Crystal & Case & Functional & Remark & Quadrupole coupling C_Q of ¹⁷O [MHz] \\
\hline
a-InGaZnO4 (cooling rate 3 K/ps) & O atom (bonded to 1 Ga and 3 Zn; 3.51 Å from the defect) at an O vacancy (charge +2; the missing O was bonded to 1 In, 1 Ga and 1 Zn; nearest metals Zn at 2.2 Å, Ga at 2.5 Å, In at 2.7 Å, Ga at 3.2 Å and In at 3.4 Å) & HSE06 on r2SCAN geometries & such values missed their lab check; a learned potential made the glass & 1.59 \\